Calculated properties

Th2CeO6 (space group No. 71) by PBEsol (remark: doubtful) → hole effective mass (harmonic mean over directions) 1.221 m₀
InBNP (space group No. 25) by rev-vdW-DF2 → atomic volume 18.0 A^3/atom
t-HfO2, under biaxial strain of -3% in the (001) plane, other dimensions fixed by HSE06@PBE → calculated Eg 6.34 eV [measured: unstrained HfO2 (phase not stated): band gap = 5.55 eV]
Nb2VRu3Si3 (space group No. 38) by SevenNet-0 (machine-learned potential) → Voigt–Reuss–Hill shear modulus 43.62 GPa, polycrystalline Young's modulus (Hill) 122.5 GPa
CdMg4O5 (space group I-4m2) by PBEsol → electron effective mass 0.34 m₀
ScAlO3 (space group No. 160), -2% uniaxial strain parallel to [11-20] by rigid-ion Morse (force field) → strain energy Es 2.979 meV/atom, uniaxial normal stress (compression negative) -4.689 GPa
Ni3Cu3Sn2 (space group No. 25), biaxially strained by +0.5% in the (001) plane by PBEsol → atomic volume 13.2 A^3/atom
Pb2HfTiO6 (space group No. 99), -0.5% uniaxial strain parallel to [001] by PBEsol → unit-cell edge length a 5.637 Å, unit-cell parameter c 4.167 Å, volumetric mass density 9.238 g/cm³, mean NN distance 2.046 Å, minimum first-shell distance around Hf 1.987 Å, distance from hafnium to the furthest atom in its first coordination sphere 2.180 Å